Computed values

When RuSm$_{3}$ [Pnma, orthorhombic] is calculated with r²SCAN, the unscreened plasma energy of free electrons is 1.90 eV, the least unscreened plasma energy over polarisations is 1.76 eV, the lowest plasmon is 12.39 eV, the sunlight absorbed by an opaque piece is 41 %, the daylight through a 10 nm film is 19 % and the width of hyperbolic range is 0.00 eV. We ran r²SCAN on Pd3Au3InAl2 [P-62m] and found that its unscreened plasma energy of free electrons is 5.50 eV, its least unscreened plasma energy over polarisations is 5.33 eV, its plasmonic quality −ε1/ε2 at 633 nm is 0.46, its sunlight absorbed by an opaque piece is 35 %, its daylight through a 10 nm film is 28 % and its width of hyperbolic range is 0.00 eV.